First-principles data

Task: estimate the r2SCAN result for GaAl3B2P6 (space group C2).
Answer: a-axis lattice constant 5.107 Å, b 15.98 Å and unit-cell parameter c 5.107 Å

Task: estimate the GFN1-xTB (tight binding) result for a neutral Ge vacancy (site 2 of 7) in Ge7Si4C3 (space group R3m) (42-atom cell).
Answer: average DOS within approximately ±0.4 eV of the Fermi level 0.149 states/eV per atom

Task: estimate the r2SCAN result for neutral Cd_S (next to 1 Be) in Be1 Cd3 S2 Te2 (space group R3m) (32 atoms per supercell) (remark: doubtful: the result may have an error that comes from the set-up or the analysis).
Answer: average outward relaxation of the first-neighbor shell around the defect 0.518 Å

Task: estimate the PBEsol result for a (100)-oriented surface of In4 Pd1 Sr1 (space group P2_1/m) (4.4-Å-thick slab).
Answer: surface energy γ 0.85 J/m²

Q: What does r2SCAN give for neutral Si_i in Ge9 Si5 (space group Cm) (supercell size: 42 atoms, chemical potential limit: Si-rich)?
A: The formation energy is 4.56 eV.

Q: What does r2SCAN+rVV10 give for neutral V_Zn in Cs1 Sb2 Tl1 Zn2 (space group P-3m1) (24 atoms per supercell) (remark: doubtful: the moment doesn't fit the electron count, so bands are partly filled on this k-mesh)?
A: The total spin magnetic moment of the cell is 1.381 μ_B and the highest spin magnetic moment among all atomic sites is 0.143 μ_B.

Task: estimate the MACE-MPA-0 (machine-learned potential) result for Ba1 P2 Pd2 Sr1 (space group P-3m1).
Answer: wavenumber of the lowest-lying optical phonon at the Brillouin zone centre (negative if imaginary) 66.02 cm-1

Task: estimate the HSE06 result for Cu substituting for Pt (site 2 of 3) in Pt3Al (space group P4/mbm) (1 in 24).
Answer: energy of substitution 0.19 eV

Q: What does HSE06 give for the (010) surface of Cd3ZnSe3Te (space group Cm) (4.3 Å film)?
A: The surface energy γ is 0.20 J/m².

Q: What does HSE06 give for neutral V_Sc (site 1 of 3) in P3 Sc7 (space group P6_3mc) (40 atoms per supercell)?
A: The average DOS within approximately ±0.4 eV of the Fermi level is 0.602 states/eV per atom.

Task: estimate the HSE06 result for Cu3 La1 P2 (space group C2/m).
Answer: average DOS within approximately ±0.4 eV of the Fermi level 0.147 states/eV per atom

Task: estimate the PET-OMat-S (machine-learned potential) result for the (100) surface of Sn4GeTe5 (space group I4) (14.7 Å film).
Answer: surface energy γ 0.20 J/m²